DFT results

α-cristobalite SiO2(101) with 4.9 single silanols per nm², reaction Sn-O-H* + Ti(OMe)4 → Sn-O-Ti(OMe)3* + MeOH (next cycle's ligand exchange; following O-H* + SnCl4 → O-SnCl3* + HCl and then O-SnCl3* + H2O → O-SnCl2(OH)* + HCl and then O-SnCl2(OH)* + H2O → O-SnCl(OH)2* + HCl and then O-SnCl(OH)2* + H2O → O-Sn(OH)3* + HCl; the grafted Sn is bonded to one O and one OH of the surface), 1.63 nm² cell by r2SCAN+rVV10 (remark: other bonds change too; the starting surface has a lower form; charges from the smooth valence density) -> Bader charge on the reacting H atom in the transition state 0.64 e, Bader charge on the reacting Ti atom in the transition state 2.27 e
β-Si3N4(0001) with 6.0 NH2 and 6.0 NH per nm², reaction Al-N-H* + SiH2I2 → Al-N-SiH2I* + HI (next cycle's ligand exchange; following N-H* + AlMe3 → N-AlMe2* + CH4 and then N-AlMe2* + NH3 → N-AlMe(NH2)* + CH4 and then N-AlMe(NH2)* + NH3 → N-Al(NH2)2* + CH4; the grafted Al is bonded to one N and two NH2 of the surface), 1.50 nm² cell by r2SCAN+rVV10 (remark: the saddle covers only a later part of the step; charges from the smooth valence density) -> Bader charge on the reacting H atom in the transition state 0.52 e, Bader charge on the reacting Si atom in the transition state 2.61 e, Bader charge on the reacting I atom in the transition state -0.80 e
clean zincblende ZnS(110), etch step *SH + *SH → *S + H2S(g) (H2S forming from SH and a neighbouring SH; once the site has reacted with 2 HCl), 1.22 nm² cell by r2SCAN+rVV10 (remark: the path doesn't form the gaseous product; the saddle covers only a later part of the step) -> Bader charge of the reacting H atom at the transition state 0.24 e
hydroxylated w-ZnO(10-10) (3.0 terminal OH, 3.0 bridging OH and 3.0 H2O per nm²), reaction O-H* + ZnEt2 → O-ZnEt* + C2H6 (first ligand exchange), 1.34 nm² cell by r2SCAN+rVV10 -> Bader charge of the reacting H atom at the transition state 0.43 e, Bader charge of the reacting Zn atom at the transition state 0.99 e, Bader charge of the reacting C atom at the transition state -0.36 e
hydroxylated α-Al2O3(0001), with 15.3 bridging OH per nm², reaction O-H* + Sb(NMe2)3 → O-Sb(NMe2)2* + HNMe2 (first ligand exchange), 1.37 nm² cell by r2SCAN+rVV10 -> Bader charge of the reacting H atom at the transition state 0.56 e, Bader charge of the reacting Sb atom at the transition state 1.71 e, Bader charge of the reacting N atom at the transition state -1.20 e
bare monoclinic ZrO2(001), etch step *OH + *OH → *O + H2O(g) (H2O forming from OH and a neighbouring OH; once the site has reacted with 2 HBr), 1.07 nm² cell by r2SCAN+rVV10 (remark: the saddle covers only a later part of the step; the surface is metastable, as it has a lower form) -> Bader charge of the reacting H atom at the transition state 0.65 e
monoclinic HfO2(-111) surface, hydroxylated to 2.3 terminal OH nm⁻² and 2.3 bridging OH nm⁻², with 2.3 H2O nm⁻², reaction O-H* + ZnEt2 → O-ZnEt* + C2H6 (first ligand exchange), 1.31 nm² cell by r2SCAN+rVV10 (remark: other bonds change too) -> Bader charge of the reacting H atom at the transition state 0.47 e, Bader charge of the reacting Zn atom at the transition state 1.08 e, Bader charge of the reacting C atom at the transition state -0.40 e